{"compound": "the reaction Ti(N(CH3)2)2* → Ti(CH3NCH2)(N(CH3)2)* + H* on Si-terminated C49-TiSi2(021) (axes a < c < b)", "method": "r2SCAN+rVV10//rev-vdW-DF2", "remark": "this method puts whole depositions too far uphill", "Δ_rE for separately adsorbed species [eV]": -0.10}